Q: What does VASP (PBEsol, Makov-Payne) give for Sn in Al32Ga14B2N48?
A: The depth of the (+/−) charge transition level is -0.163 eV, the effective correlation energy U_eff is 0.431 eV and the optical ionization energy is 1.19 eV.

Task: estimate the VASP (PBEsol, Makov-Payne) result for O-doped Al44Ga4N48.
Answer: depth of the (+/−) charge transition level -0.151 eV and optical ionization energy 1.47 eV

Q: What does VASP (PBEsol, Makov-Payne) give for C in Al43Ga3In2N48 at +2% strain?
A: The depth of the (+/−) charge transition level is 0.477 eV and the effective correlation energy U_eff is 0.154 eV.

Q: What does our DFT code (r2SCAN, Freysoldt) give for +1%-strained Al39Ga9N48 containing Se as an impurity?
A: The depth of the (+/−) charge transition level is -0.370 eV, the effective correlation energy U_eff is 0.844 eV and the optical ionization energy is 0.346 eV.

Task: estimate the DFT code (r2SCAN, Freysoldt) result for S in Al48N48.
Answer: depth of the (+/−) charge transition level 0.0305 eV and effective correlation energy U_eff 0.567 eV

Task: estimate the VASP (PBEsol, Makov-Payne) result for +1%-strained Al28Ga20N48 containing Se as an impurity.
Answer: depth of the (+/−) charge transition level -0.607 eV, effective correlation energy U_eff 1.30 eV and optical ionization energy 0.00784 eV

Task: estimate the VASP (PBEsol, Makov-Payne) result for C in Al22Ga22In4N48 at −1% strain.
Answer: depth of the (+/−) charge transition level -0.458 eV, effective correlation energy U_eff 0.989 eV and optical ionization energy 0.213 eV

Q: What does VASP (PBEsol, Makov-Payne) give for −2%-strained Al22Ga26N48 containing Sn as an impurity?
A: The depth of the (+/−) charge transition level is -0.208 eV, the effective correlation energy U_eff is 0.500 eV and the optical ionization energy is 1.06 eV.

Q: What does our DFT code (r2SCAN, Freysoldt) give for C-doped Al24Ga24N48?
A: The depth of the (+/−) charge transition level is 0.321 eV, the effective correlation energy U_eff is 0.529 eV and the optical ionization energy is 1.23 eV.

Task: estimate the VASP (PBEsol, Makov-Payne) result for Sn-doped Al10Ga36In2N48.
Answer: depth of the (+/−) charge transition level -0.812 eV and effective correlation energy U_eff 1.69 eV

Q: What does our DFT code (r2SCAN, Freysoldt) give for O-doped Al34Ga14N48?
A: The depth of the (+/−) charge transition level is -0.430 eV, the effective correlation energy U_eff is 0.958 eV and the optical ionization energy is 2.18 eV.

Task: estimate the VASP (PBEsol, Makov-Payne) result for −1%-strained Al36Ga10B2N48 containing Si as an impurity.
Answer: depth of the (+/−) charge transition level -0.352 eV and optical ionization energy 0.866 eV